First-principles data

compound; symmetry; case; functional; remark; result; expt.
manganese(II) sulfide; R-3m, #166; -; DFT (PBEsol); -; "length of lattice vector a 3.574 Å; cell length c 8.654 Å"; -
Bi3Se4; R-3m, #166; ultrathin sheet, 1 layer thick; PBE+D3(BJ); -; "average nearest-neighbor distance 2.902 Å; height difference Δz between the highest and lowest atoms 10.04 Å; length of lattice vector a 4.285 Å"; -
strontium digallide; P6/mmm, #191; La on the Sr site (LaSr), 1-in-8 replacement; vdW-DF-C09; doubtful: it includes the strain energy of another functional's geometry; energy of substitution -0.17 eV; -
Li6SbBi; R-3m, #166; neutral Sb vacancy (VSb), 32-atom supercell under -0.5% (0001) biaxial strain ({111} of the parent cubic lattice); DFT (PBEsol); -; "average outward breathing displacement of the defect's nearest neighbours -0.070 Å; maximum host-atom displacement 0.173 Å"; -
Pb2SSe; R-3m, #166; Sb on the Se site (SbSe), 1-in-7 replacement; DFT (PBE); doubtful; energy of substitution 1.77 eV; -
Rh3Co7; P3m1; Fe substituting for Co (site 2 of 7), 14.3% Fe; r2SCAN meta-GGA; -; "length of lattice vector a 2.610 Å; cell length c 20.39 Å; average distance from the dopant site to its 12 nearest neighbors 2.537 Å; ΔV_atom/V_atom 1.228 %"; -
MnMo; Cmmm, #65; -; DFT (PBEsol); -; magnetization M 0.65 μ_B/atom; -
In2PSb; P-4m2, #115; -; SevenNet-l3i5 (machine-learned potential); -; V/N 31.4 Å³/atom; -
Bi2S3; R-3m; sheet, 2 layers; PBE+D3(BJ); -; "average nearest-neighbor distance 2.777 Å; height difference Δz between the highest and lowest atoms 15.80 Å; avg. interlayer spacing 9.178 Å"; -
hexagonal GaInO3(10-10) surface; P63/mmc, #194; 8.6 Å thick layer; DFT (PBEsol); -; ionization potential 6.17 eV; -
Cd3ZnS4; P-43m, #215; neutral S vacancy (VS), 32-atom supercell, referenced to the pure elements; MACE-MPA-0 (machine-learned potential); -; ΔEf 2.55 eV; -
CrB-type strontium monosilicide(001) surface; Cmcm, #63; 6.1 Å thick layer; DFT (PBE); -; density of electronic states g(E) within roughly 0.2 eV on either side of the Fermi level 1.081 states/eV per atom; -
barium manganese arsenide; I4/mmm, #139; La on the Ba site (LaBa), 1-in-5 replacement; DFT (PBEsol); doubtful; density of electronic states g(E) within roughly 0.4 eV on either side of the Fermi level 0.537 states/eV per atom; -
In2BAs3(100) surface; Imm2, #44; 3.9 Å thick layer; RPBE; -; ionization potential 4.85 eV; -
VTa4(010) surface; Fmmm, #69; 6.9 Å thick layer; DFT (PBEsol); -; electron work function 4.85 eV; -
NbTa2AsC2; Pm, #6; -; r2SCAN meta-GGA; -; density of electronic states g(E) within roughly 0.4 eV on either side of the Fermi level 0.517 states/eV per atom; -
NiCoSi2(010) surface; Pmc21, #26; 17.5 Å thick layer; DFT (PBE); -; surface energy σ 2.92 J/m2; -
AlB5N6; P-62m, #189; -; rev-vdW-DF2; -; E_form -1.17 eV/atom; -
Mo2Se3Te; Pmn21; V substituting for Mo (next to 3 Se and 3 Te), 1 in 8; PBE+D3(BJ); -; "length of lattice vector a 3.314 Å; unit-cell parameter b 13.03 Å; cell length c 5.764 Å; average distance from the dopant site to its 6 nearest neighbors 2.569 Å; ΔV_atom/V_atom -0.485 %"; -
hexagonal cadmium sulphide(10-10) surface; -; 18.1 Å thick layer; r2SCAN meta-GGA; -; ionization potential 6.22 eV; CdS (P63mc): ionisation energy 7.21 eV
hexagonal silver(I) oxide(11-20) surface; -; 7.7 Å thick layer; DFT (PBEsol); -; surface energy σ 1.06 J/m2; -
PtCrSb2; P-3m1; (10-10) surface, 10.7 Å film; DFT (PBEsol); -; magnetization M 0.80 μ_B/atom; -
half-Heusler MnNiSb(110) surface; -; 6.3 Å thick layer; DFT (PBEsol); -; electron work function 4.31 eV; -
WNbO4(100) surface; Cmmm, #65; 3.5 Å thick layer; DFT-LDA; -; "average nearest-neighbor distance 1.937 Å; geometric slab thickness excluding atomic radii 2.632 Å; minimum interatomic distance 1.904 Å"; -